Computed values

When palladium cadmium arsenide (Pd3Cd3As2) [Pm] (on the lattice of Pd3Cd3Sb2) is calculated with GGA-PBE, the DOS(E_F) is 0.501 states/eV per atom.